- Hg2SSe (P3m1), +2.4% biaxial strain in the (0001) plane, other dimensions held: Stillinger-Weber (force field) strain-induced change in total energy 12.58 meV/atom, mean in-plane stress (negative in compression) 3.030 GPa
- KScCd2F8 (Cm), +0.75% uniaxial strain along [010]: GGA-PBE calculated minimum vertical band gap 3.626 eV
- yttrium niobium carbide YNbC2 (R-3m): DFT-LDA calculated band-gap energy 0.00 eV
- indium aluminum nitride In3AlN4 (C2/m), +1% uniaxial strain along [010]: PET-MAD-S 1.6+D3(BJ) (machine-learned potential) strain-induced change in total energy 1.174 meV/atom, uniaxial stress (+ tensile, − compressive) 3.157 GPa